Computed values

formula & symmetry & case & method & remark & result \\
\hline
CaMgPd intermetallic & - & (100)-oriented slab, about 14 Å thick & DFT-r2SCAN & - & density of states within about 0.2 eV of the Fermi level 0.389 states/eV per atom \\
V$_5$Pd intermetallic & No. 12 & - & DFT-PBEsol & - & density of states within about 0.2 eV of the Fermi level 0.915 states/eV per atom; shear modulus (Hill average) 71.97 GPa; Young's modulus (Hill average) 193.6 GPa; Poisson's ratio (Hill average) 0.345; longitudinal speed of sound in a polycrystal 6.332 km/s; transverse speed of sound in a polycrystal 3.079 km/s \\
HfZrCoSi$_2$ (hafnium zirconium cobalt silicide) & No. 12 & - & r2SCAN+rVV10 & - & density of states within about 0.2 eV of the Fermi level 0.631 states/eV per atom \\
ZrAuAl$_2$ intermetallic & No. 63 & (010) surface plane, 15.3 Å film & DFT-r2SCAN & - & density of states within about 0.2 eV of the Fermi level 0.576 states/eV per atom \\
ThCr2Si2-type LaCo2P2 & I4/mmm & (101) surface, 3.5 Å film & DFT (LDA) & - & density of states within about 0.2 eV of the Fermi level 0.953 states/eV per atom; spin polarisation near the Fermi level -39.21 %; largest spin moment on one atom 0.403 μB \\
MgW$_4$Ir$_5$ intermetallic & No. 123 & (110) surface plane, 7.9 Å film & rev-vdW-DF2 & - & density of states within about 0.2 eV of the Fermi level 0.903 states/eV per atom \\
Sr$_2$CaMg$_3$ intermetallic & - & (110)-oriented slab, about 9 Å thick (on the ordered crystal's own axes), with Y for the outermost Ca & HISS+SOC & - & density of states within about 0.2 eV of the Fermi level 0.931 states/eV per atom \\
Ru$_4$FeGa$_5$ intermetallic & No. 123 & (110) surface plane, 8.4 Å film & N12 & - & density of states within about 0.2 eV of the Fermi level 0.930 states/eV per atom; spin polarisation near the Fermi level -6.12 %; largest spin moment on one atom 2.200 μB \\
Y$_2$NiZn intermetallic & No. 123 & (110) surface plane, 12.1 Å film & DFT-r2SCAN & - & density of states within about 0.2 eV of the Fermi level 0.677 states/eV per atom \\
Nb2CuSi2 & Immm & - & r2SCAN+SOC & - & density of states within about 0.2 eV of the Fermi level 0.427 states/eV per atom \\
BaPdAgZn intermetallic & - & (11$\bar{2}$0)-oriented slab, about 9 Å thick, with Au for the outermost Ag & mBEEF & - & density of states within about 0.2 eV of the Fermi level 0.353 states/eV per atom \\
PbO2 & Pnma & (100) surface, 12.2 Å film & DFT-PBEsol & - & density of states within about 0.2 eV of the Fermi level 0.156 states/eV per atom \\
Mg$_2$Ni$_3$P (magnesium nickel phosphide) & No. 194 & (10$\bar{1}$0) surface plane, 4.2 Å film & DFT-PBEsol & - & density of states within about 0.2 eV of the Fermi level 0.731 states/eV per atom \\
LaNiAgSi$_2$ (lanthanum nickel silver silicide) & No. 129 & (100) surface plane, 4.2 Å film & vdW-DF3-opt1 & doubtful & density of states within about 0.2 eV of the Fermi level 0.515 states/eV per atom \\
In3SnBi & C2/m & - & DFT-r2SCAN & doubtful & density of states within about 0.2 eV of the Fermi level 0.433 states/eV per atom \\
LaRh$_2$Zn$_5$ intermetallic & No. 71 & (010) surface plane, 7.5 Å film & DFT-PBEsol & - & density of states within about 0.2 eV of the Fermi level 0.463 states/eV per atom \\
Sr$_2$Pt$_2$In intermetallic & No. 15 & (100) surface plane, 9.9 Å film & r2SCAN+D3(BJ)-ATM & - & density of states within about 0.2 eV of the Fermi level 0.490 states/eV per atom \\
TaW$_2$Mo$_2$ intermetallic & No. 166 & - & DFT-HSE06 & - & density of states within about 0.2 eV of the Fermi level 0.348 states/eV per atom \\
MnRaSbF & No. 129 & - & DFT-r2SCAN & not the ground state & density of states within about 0.2 eV of the Fermi level 0.437 states/eV per atom; spin polarisation near the Fermi level -30.59 %; largest spin moment on one atom 4.099 μB \\
Zr$_2$AuAl$_2$ intermetallic & No. 127 & - & r2SCAN-L & - & density of states within about 0.2 eV of the Fermi level 0.350 states/eV per atom \\
Au$_2$Cu$_3$InSn$_6$ intermetallic & No. 148 & (11$\bar{2}$0) surface plane, 3.7 Å film & DFT-PBEsol & doubtful & density of states within about 0.2 eV of the Fermi level 0.459 states/eV per atom \\
TaMoN (tantalum molybdenum nitride) & No. 160 & (11$\bar{2}$0) surface plane, 4.4 Å film & rev-vdW-DF2 & - & density of states within about 0.2 eV of the Fermi level 0.565 states/eV per atom \\
CaLa$_2$Te$_3$ (calcium lanthanum telluride) & No. 164 & (10$\bar{1}$0) surface plane, 15.5 Å film & DFT-PBEsol & - & density of states within about 0.2 eV of the Fermi level 0.631 states/eV per atom \\
MnP-type NiSi & Pnma & (001) surface, 11.0 Å film & DFT-PBEsol & - & density of states within about 0.2 eV of the Fermi level 0.371 states/eV per atom \\